DFT results

## Zn at the Σ13(431)[1̄11] symmetric tilt GB in bcc Mo, number of solute atoms per unit GB area = 0.99 nm⁻²
PBEsol results
remark: the same calculation in r2SCAN missed its lab check
ΔE_seg of the lowest-energy segregation site vs. the most stable bulk Mo site (negative = favourable): -0.38 eV